First-principles data

CoGeO3 (C2/c), spins ferromagnetic
functional: MS2
remark: doubtful: it includes the strain energy of another functional's geometry
E_f: -1.45 eV per atom